{"compound": "CrCuAl", "space_group": "P4/nmm", "method": "PBEsol+DMFT", "largest long-lived d-shell local moment in the paramagnetic state [μB]": 0.212, "largest instantaneous d-electron local moment [μB]": 1.944, "quasiparticle mass enhancement 1/Z": 1.223}